Task: estimate the DFT (r2SCAN) result for molybdenum replacing titanium (MoTi) in Ti₂CGe [R3̄m, no. 166] (1 in 14).
Answer: lattice parameter along the a axis 3.086 angstrom, unit-cell parameter c 19.50 angstrom, average distance from the impurity site to the 3 nearest atoms 2.111 angstrom and relative variation of the volume per atom -0.147 %

Task: estimate the DFT (r2SCAN) result for silver replacing indium (AgIn) in In₂Ca [P6₃/mmc, no. 194] (4.17% Ag).
Answer: lattice parameter along the a axis 4.895 angstrom, unit-cell parameter c 7.804 angstrom, average distance from the impurity site to the 10 nearest atoms 3.183 angstrom and relative variation of the volume per atom -0.465 %

Q: What does DFT (r2SCAN) give for SnAl₁₂In₄Sb₁₅ [Imm2, no. 44]?
A: The lattice parameter along the a axis is 8.809 angstrom, the lattice constant b is 8.854 angstrom and the unit-cell parameter c is 25.31 angstrom.

Task: estimate the DFT (r2SCAN) result for Zn substituting for Ni (next to 4 Al and 8 Ni) in ZrNi6Al [P4/mmm] (1 in 24).
Answer: lattice parameter along the a axis 3.690 angstrom, unit-cell parameter c 7.023 angstrom, average distance from the impurity site to the 12 nearest atoms 2.545 angstrom and relative variation of the volume per atom 0.733 %

Q: What does DFT (r2SCAN) give for iron replacing rhodium (FeRh) in RhIr₂ [Immm, no. 71] (1 in 9)?
A: The lattice parameter along the a axis is 2.708 angstrom, the lattice constant b is 3.824 angstrom, the unit-cell parameter c is 8.098 angstrom, the average distance from the impurity site to the 12 nearest atoms is 2.685 angstrom and the relative variation of the volume per atom is -0.307 %.

Q: What does DFT (r2SCAN) give for Ti₈CO₄ [P4̄m2, no. 115]?
A: The lattice parameter along the a axis is 4.228 angstrom and the unit-cell parameter c is 8.377 angstrom.

Task: estimate the DFT (r2SCAN) result for K2AuBr4 [P4/mmm].
Answer: lattice parameter along the a axis 7.491 angstrom and unit-cell parameter c 4.272 angstrom

Task: estimate the DFT (r2SCAN) result for platinum replacing iridium (PtIr) in IrRu₅W₂ [I4/mmm, no. 139] (1 in 4).
Answer: lattice parameter along the a axis 5.438 angstrom, unit-cell parameter c 7.660 angstrom, average distance from the impurity site to the 12 nearest atoms 2.728 angstrom and relative variation of the volume per atom 0.162 %